Calculated properties

We ran GGA-PBEsol on a 2D sheet of Hf4Se3STe4 (remark: doubtful: it includes the strain energy of another functional's geometry) and found that its mixing energy relative to isostructural HfSeTe and HfSTe sheets is -0.280 meV atom⁻¹.